Computed values

| Compound | Space group | Functional | Remark | Maximum zone-center phonon frequency (no LO-TO splitting) [cm-1] |
|---|---|---|---|---|
| trigonal ordered VPtSe2.5Te1.5 | P3m1 | r²SCAN+rVV10 | without LO-TO splitting | 264 |
| trigonal Cd5MgS5Te | P3m1 | DFT (PBEsol) | without LO-TO splitting | 354 |